[r²SCAN+rVV10] vacancy-compensated Sr-doped Pca2₁ ZrO2, Sr on 3.12% of cation sites and vacancies on 1.56% of O sites, (001)-oriented film at -3% epitaxial strain, biaxial, one Zr31SrO63 special quasirandom structure, uniform switching in which polar layers become spacers and vice versa: V/N_cation at the transition state = 32.84 Å3, calculated energy gap (at the transition state) = 4.1 eV
[r²SCAN+rVV10] vacancy-compensated Ca-doped Pca2₁ ZrO2, Ca on 3.12% of cation sites and vacancies on 1.56% of O sites, stress-free, one Zr31CaO63 SQS, homogeneous ferroelectric reversal along the tetragonal-mediated path: V/N_cation at the transition state = 34.09 Å3, calculated energy gap (at the transition state) = 4.2 eV
[r²SCAN+rVV10] t-HfO2:Lu (P42/nmc) with 12.5% Lu on the cation sublattice and 3.12% charge-compensating V_O on the O sublattice, cell and ions relaxed to zero stress, single Hf28Lu4O62 SQS cell: V per cation = 33.05 Å3
[r²SCAN+rVV10] monoclinic (P21/c) HfO2 with In on 6.25% of the cation sites and compensating vacancies on 1.56% of the O sites, clamped to the polar phase's (111) plane at 0% biaxial strain, in its own lowest orientation, one quasi-random Hf30In2O63 cell (remark: the monoclinic phase is strongly distorted): V per cation = 35.02 Å3, average in-plane normal stress, (σ1 + σ2)/2, tension positive = 2.7 GPa
[r²SCAN+rVV10] vacancy-compensated Ga-doped Pca2₁ Hf0.75Zr0.25O2, Ga on 6.25% of cation sites and vacancies on 1.56% of O sites, cell and ions relaxed to zero stress, single Hf23Zr7Ga2O63 SQS cell: V per cation = 33.15 Å3, average polar anion displacement relative to the fluorite structure = 0.251 Å
[r²SCAN+rVV10] C-doped antipolar orthorhombic Pbca Hf0.5Zr0.5O2 with 12.5% of the cation sites occupied by C, cell and ions relaxed to zero stress, single Hf14Zr14C4O64 SQS cell: V per cation = 33.54 Å3
[r²SCAN+rVV10] (Li, In)-codoped w-ZnO with Li on 8.33% and In on 8.33% of cation sites, cell and ions relaxed to zero stress, single Zn40Li4In4O48 SQS cell: V per cation = 23.74 Å3, lattice parameter ratio c/a = 1.586, mean u parameter = 0.3867
[r²SCAN+rVV10] Te-doped polar orthorhombic Hf0.5Zr0.5O2 (Pca2₁) with Te on 6.25% of cation sites, stress-free, one Hf15Zr15Te2O64 SQS, homogeneous ferroelectric reversal along the tetragonal-mediated path: V/N_cation at the transition state = 34.02 Å3, calculated energy gap (at the transition state) = 3.8 eV
[r²SCAN+rVV10] (Zn, Mo)-codoped w-GaN with Zn on 25% and Mo on 8.33% of cation sites, cell and ions relaxed to zero stress, single Ga32Zn12Mo4N48 SQS cell: V per cation = 23.40 Å3, lattice parameter ratio c/a = 1.621, mean u parameter = 0.3757
[r²SCAN+rVV10] polar orthorhombic (Pca21) Hf0.5Zr0.5O2 with Gd on 6.25% of the cation sites and compensating vacancies on 1.56% of the O sites, (111) film at -2% biaxial strain, one quasi-random Hf15Zr15Gd2O63 cell, uniform polarization reversal through the tetragonal structure (remark: 4f levels left out): V/N_cation at the transition state = 33.47 Å3, calculated energy gap (at the transition state) = 4.1 eV
[r²SCAN+rVV10] Mg-doped wurtzite ZnO with Mg on 33.3% of cation sites, (0001) film, 0% biaxial strain, one Zn32Mg16O48 SQS: V per cation = 23.43 Å3, lattice parameter ratio c/a = 1.593, mean u parameter = 0.3831, average in-plane normal stress, (σ1 + σ2)/2, tension positive = 0.0 GPa
[r²SCAN+rVV10] polar orthorhombic (Pca21) HfO2 with Ba on 9.38% of the cation sites and compensating vacancies on 4.69% of the O sites, stress-free, one quasi-random Hf29Ba3O61 cell, uniform polarization reversal with the polar and spacer layers swapping roles (remark: a more distorted form of the stress-free polar phase is lower; includes an atom's hop to another site; another path to the same state is lower): V/N_cation at the transition state = 35.82 Å3, calculated energy gap (at the transition state) = 4.3 eV
[r²SCAN+rVV10] zinc blende GaN with Gd on 50% of the cation sites, stress-free, one quasi-random Ga24Gd24N48 cell: V per cation = 29.27 Å3
[r²SCAN+rVV10] HfO2:(In,Ta) in the polar Pca2₁ phase, on 6.25% and 6.25% of cation sites respectively, unstressed, a single quasi-random Hf28In2Ta2O64 supercell, uniform P reversal in which polar and spacer layers trade places: V/N_cation at the transition state = 35.04 Å3, calculated energy gap (at the transition state) = 4.7 eV
[r²SCAN+rVV10] tetragonal (P42/nmc) Hf0.5Zr0.5O2 with Sr on 6.25% of the cation sites and compensating vacancies on 3.12% of the O sites, clamped to the polar phase's (001) plane at 0% biaxial strain, in its own lowest orientation, one quasi-random Hf15Zr15Sr2O62 cell (remark: the tetragonal cell is distorted, and is tetragonal only on average): V per cation = 33.96 Å3, average in-plane normal stress, (σ1 + σ2)/2, tension positive = 0.4 GPa
[r²SCAN+rVV10] polar orthorhombic (Pca21) ZrO2 with Mg on 3.12% of the cation sites and Nb on 6.25% of the cation sites, stress-free, one quasi-random Zr29Nb2MgO64 cell: V per cation = 33.65 Å3, average polar anion displacement relative to the fluorite structure = 0.284 Å
[r²SCAN+rVV10] vacancy-compensated Sc-doped Pca2₁ Hf0.5Zr0.5O2, Sc on 6.25% of cation sites and vacancies on 1.56% of O sites, (001)-oriented film at 0% epitaxial strain, biaxial, one Hf15Zr15Sc2O63 special quasirandom structure, uniform switching through the Pbcm phase, oxygen ions passing through the cation planes: V/N_cation at the transition state = 32.84 Å3, calculated energy gap (at the transition state) = 3.9 eV
[r²SCAN+rVV10] antipolar orthorhombic (Pbca) Hf0.5Zr0.5O2, clamped to the polar phase's (001) plane at -2% biaxial strain, in its own lowest orientation, one quasi-random Hf16Zr16O64 cell: V per cation = 33.32 Å3, average in-plane normal stress, (σ1 + σ2)/2, tension positive = 0.6 GPa
[r²SCAN+rVV10] P21/c monoclinic phase of HfO2 with Nd dopants at 6.25% of cation sites and charge-neutralizing O vacancies at 1.56% of sites, -2% biaxial strain relative to the polar phase's (001) plane, lowest-energy orientation for this phase, one Hf30Nd2O63 SQS cell: V per cation = 33.69 Å3, average in-plane normal stress, (σ1 + σ2)/2, tension positive = -9.5 GPa